Simulation summary

the reaction Ni(CH2CHCH2)(Cp)* → Ni(CH2CHCH2)* + (Cp)* on Al/Ni-terminated NiAl(110) precovered with 10.7 H per nm², 0.94 nm² cell by rev-vdW-DF2 (remark: a lower path may have been missed; DFT didn't follow the whole path) -> Ni-C distance in the transition state (breaking bond) 2.06 Å, magnitude of the transition state's imaginary frequency (rigid slab) 116 cm-1, net Bader charge on the adsorbate in the transition state 0.09 e, zero-point correction to the forward barrier -0.05 eV